Computed values

Task: estimate the r2SCAN+rVV10 result for BiSb4(N2)(N3)11 (space group P1).
Answer: enthalpy of formation 0.58 eV per atom

Task: estimate the r2SCAN meta-GGA result for CuTi31N32 (space group Pm-3m) (no spin).
Answer: enthalpy of formation -1.87 eV per atom

Q: What does DFT-LDA give for Pt3AgB (space group P-62m)?
A: The enthalpy of formation is -0.21 eV per atom.

Task: estimate the r2SCAN+rVV10 result for Rh2Pd2ZnIn3 (space group Pn-3m).
Answer: enthalpy of formation -0.51 eV per atom

Task: estimate the r2SCAN meta-GGA result for YHf2Ir2 (space group I4/mmm).
Answer: enthalpy of formation -0.89 eV per atom

Q: What does r2SCAN meta-GGA give for AgAuTeS3 (space group P2_1/m)?
A: The enthalpy of formation is -0.08 eV per atom.

Q: What does r2SCAN meta-GGA give for perovskite CaIrO3?
A: The enthalpy of formation is -1.83 eV per atom.

Task: estimate the r2SCAN meta-GGA result for MnRh2Ir2Ga3 (space group F-43m).
Answer: enthalpy of formation -0.62 eV per atom

Task: estimate the r2SCAN meta-GGA result for Yb (space group Fm-3m).
Answer: enthalpy of formation 0.00 eV per atom

Task: estimate the HSE06 hybrid DFT result for InGa3Sb4 (space group Pmn2_1).
Answer: enthalpy of formation -0.23 eV per atom

Q: What does r2SCAN+rVV10 give for Mg18Ni8ZnGaSb8Te12 (space group Pm)?
A: The enthalpy of formation is -0.67 eV per atom.

Q: What does r2SCAN+U give for CuBeO2 (space group P4_2/mmc)?
A: The enthalpy of formation is -1.90 eV per atom.